Formula & Symmetry & System & Method & ε$_{zz}$ (z normal to the (11$\bar{2}$0) plane) [%] \\
\hline
AlBP$_2$ & R3m & -1% biaxial strain in the (11-20) plane & PBEsol & 0.539 \\
1T-LiTiS2 & P-3m1 & +0.8% biaxial strain in the (11-20) plane & PBEsol & -0.338 \\
T2-Al$_2$MgC$_2$ & - & -0.8% biaxial strain in the (11-20) plane & PBEsol & 0.339 \\
B$_2$AsSb & R3m & +4.5% biaxial strain in the (11-20) plane & PBEsol & -1.196 \\
Al$_3$NP$_2$ & P3m1 & -0.8% biaxial strain in the (11-20) plane & r2SCAN & 0.594 \\